Simulation summary

crystal & case & method & mean Bader charge of Ca [e] & mean Bader charge of Hf [e] & mean Bader charge of O [e] \\
\hline
vacancy-compensated Ca-doped Pca2₁ HfO$_2$, Ca on 6.25% of cation sites and vacancies on 3.12% of O sites & clamped to the polar phase's (111) plane at -2% biaxial strain, in its own lowest orientation, one quasi-random Hf30Ca2O62 cell & r²SCAN+rVV10 & 1.57 & 2.72 & -1.36 \\